Simulation summary

Crystal	Symmetry	Case	Functional	Remark	Result
Pd8Zn2As	Immm	(001) surface, 13.2 Å film	HSE06	-	electronic DOS in a window of about ±0.2 eV centered on the Fermi energy 0.260 states/eV per atom
ZnRh2Mg2	P4/mbm	(101) facet, 13.2 Å film	HSE12s	doubtful	electronic DOS in a window of about ±0.2 eV centered on the Fermi energy 0.254 states/eV per atom
Mo4Zr	I4/m	(100) facet, 14.3 Å film	HSE06	-	electronic DOS in a window of about ±0.2 eV centered on the Fermi energy 0.619 states/eV per atom
Co3Cr	P6_3/mmc	-	PBEsol	doubtful	electronic DOS in a window of about ±0.2 eV centered on the Fermi energy 0.866 states/eV per atom; degree of spin polarisation around EF -11.75 %; largest single-site spin moment (m_max) 0.802 Bohr magnetons
ordered Mg0.5Zn0.5La	P4/mmm	(110) facet, 10.7 Å film	PBEsol	-	electronic DOS in a window of about ±0.2 eV centered on the Fermi energy 0.976 states/eV per atom
GaBa2Se	Cmcm	-	PBEsol	-	electronic DOS in a window of about ±0.2 eV centered on the Fermi energy 0.775 states/eV per atom
LaCoPO (lanthanum cobalt oxyphosphide)	P4/nmm	(100) facet, 7.8 Å film	vdW-DF-C09	-	electronic DOS in a window of about ±0.2 eV centered on the Fermi energy 0.364 states/eV per atom; largest single-site spin moment (m_max) 0.001 Bohr magnetons
PdIrGe2	Pmn2_1	(100) facet, 10.9 Å film	HSE06	-	electronic DOS in a window of about ±0.2 eV centered on the Fermi energy 0.239 states/eV per atom
RuNb2	I4/mmm	(001) facet, 14.4 Å film	HSE06	-	electronic DOS in a window of about ±0.2 eV centered on the Fermi energy 1.075 states/eV per atom
Cu2Pt	-	(001)-oriented film, about 11 Å thick, with Ag for the outermost Cu	HSEsol	doubtful	electronic DOS in a window of about ±0.2 eV centered on the Fermi energy 0.314 states/eV per atom
Ca2Sr3Ba4	C2/m	(010) facet, 13.3 Å film	PBEsol	-	electronic DOS in a window of about ±0.2 eV centered on the Fermi energy 1.386 states/eV per atom
Ag3Cu7	P4mm	(110) surface, 5.8 Å film	LDA	doubtful	electronic DOS in a window of about ±0.2 eV centered on the Fermi energy 0.284 states/eV per atom
Al3Ni2Mn	P4/mmm	(110) facet, 4.0 Å film	HSE06	-	electronic DOS in a window of about ±0.2 eV centered on the Fermi energy 0.404 states/eV per atom; degree of spin polarisation around EF -17.02 %; largest single-site spin moment (m_max) 3.975 Bohr magnetons
Al2AgMn	P4/mmm	(110) facet, 5.9 Å film	MS-B86bl	doubtful	electronic DOS in a window of about ±0.2 eV centered on the Fermi energy 0.449 states/eV per atom; degree of spin polarisation around EF -24.47 %
Ti3Zr2Si4	P2_1/c	(010) facet, 6.8 Å film	PBEsol	-	electronic DOS in a window of about ±0.2 eV centered on the Fermi energy 0.929 states/eV per atom
PtTi	-	(110)-oriented film, about 8 Å thick	PBEsol	-	electronic DOS in a window of about ±0.2 eV centered on the Fermi energy 0.909 states/eV per atom
InCu2Mg	P6_3/mmc	(10-10) facet, 11.3 Å film	r2SCAN	doubtful	electronic DOS in a window of about ±0.2 eV centered on the Fermi energy 0.367 states/eV per atom
PdVTe4	Cm	-	HSE06+D3(BJ)	-	electronic DOS in a window of about ±0.2 eV centered on the Fermi energy 0.314 states/eV per atom; degree of spin polarisation around EF -2.00 %; largest single-site spin moment (m_max) 1.646 Bohr magnetons
GaCoRuV	F-43m	-	PBEsol	-	electronic DOS in a window of about ±0.2 eV centered on the Fermi energy 0.897 states/eV per atom; average Fermi velocity 1.814 10⁵ m/s; degree of spin polarisation around EF 79.91 %; G_Hill 65.39 GPa; aggregate Young's modulus Y (VRH) 179.7 GPa; elastic stiffness c11 276.4 GPa
ScMg4Ca3	P4/mmm	-	r2SCAN	-	electronic DOS in a window of about ±0.2 eV centered on the Fermi energy 0.844 states/eV per atom
SnNiSb	Pmn2_1	(010) facet, 10.9 Å film	PBEsol	doubtful	electronic DOS in a window of about ±0.2 eV centered on the Fermi energy 0.556 states/eV per atom
Zn3Pd	I4/mmm	-	SG4	-	electronic DOS in a window of about ±0.2 eV centered on the Fermi energy 0.311 states/eV per atom
SrMgLaIn	-	(110) film, about 14 Å thick, with Pb for the outermost In	r2SCAN	-	electronic DOS in a window of about ±0.2 eV centered on the Fermi energy 0.731 states/eV per atom
GaAg2Ca	R-3m	(11-20) facet, 11.3 Å film	MGGAC	-	electronic DOS in a window of about ±0.2 eV centered on the Fermi energy 0.565 states/eV per atom